DFT results

LDA predicts that the (010) surface of SiGe [P21/m] (3.9 Å film, hydrogen-capped) has an electron affinity of 3.05 eV.
revTPSS gives a two-dimensional crystal of BSe [Fmm2] (4 layers) an electron affinity of 3.11 eV.
HSE06 gives Sc₄S₅Se(0 1 0) [C2/m] (5.5 Å film) an electron affinity of 4.19 eV.
HISS+SOC predicts that the (11-20) surface of LiAuC2 [P-6m2] (16.9 Å film) has an electron affinity of 4.79 eV.
HSE12 gives β-SrHN(0 1 0) (7.8 Å film) an electron affinity of 1.28 eV.
HSE06 predicts that TiVO₄(1 1 0) [Pmc2₁] (10.4 Å film) has an electron affinity of 4.72 eV.
r2SCAN+D3(BJ)-ATM gives SrVO₃(0 1 0) [P2₁/m] (5.9 Å film) an electron affinity of 2.06 eV.
HISS gives InGa₄P₂As₃(1 0 0) [I4̄m2] (6.0 Å film) an electron affinity of 4.65 eV.
r2SCAN gives the (010) surface of In5AsSb4 [Imm2] (11.4 Å film) an electron affinity of 4.03 eV.
r2SCAN-L predicts that TlPtAsO₆(112̄0) [P312] (10.2 Å film) has an electron affinity of 6.43 eV.
TM predicts that Hg₂Zn₂S₃Se(0 1 0) [Cm] (10.0 Å film) has an electron affinity of 4.35 eV.
HSE06 gives Ag₂CuPS₄(1 0 0) [I4̄] (13.8 Å film) an electron affinity of 3.80 eV.
r2SCAN gives InSnBr₃(101̄0) [R3̄] (4.5 Å film) an electron affinity of 2.77 eV.
HSE06 predicts that K₂PbSn₂Se₄(0 1 0) [C2/m] (4.2 Å film) has an electron affinity of 3.35 eV.
HSE06 gives Ge substituting for As in a sheet of AsP (6.25% Ge) an electron affinity of 4.62 eV.
LDA gives Rb₂CdF₂Cl₂(1 0 0) [I4/mmm] (6.9 Å film) an electron affinity of 2.60 eV.